r2SCAN predicts that K2ZnSnO4 [I-4] has a nearest neighbours (Sn–O) of 1.96 Å, a nearest neighbours (Zn–O) of 1.97 Å and a nearest neighbours (K–O) of 2.66 Å.
r2SCAN+rVV10 predicts that Ba4Pt2Bi5 [No. 10] has a nearest neighbours (Pt–Pt) of 2.63 Å, a nearest neighbours (Pt–Bi) of 2.73 Å, a nearest neighbours (Bi–Bi) of 3.15 Å, a nearest neighbours (Ba–Pt) of 3.44 Å and a nearest neighbours (Ba–Bi) of 3.55 Å.
r2SCAN predicts that Sr2Pd4AuSn3 [No. 115] has a nearest neighbours (Pd–Sn) of 2.62 Å, a nearest neighbours (Pd–Au) of 2.73 Å and a nearest neighbours (Sr–Pd) of 3.43 Å.
r2SCAN predicts that La2IrAuZn4 [Amm2] has a nearest neighbours (Ir–Zn) of 2.66 Å, a nearest neighbours (Au–Zn) of 2.72 Å, a nearest neighbours (La–Ir) of 2.79 Å and a nearest neighbours (La–Au) of 2.92 Å.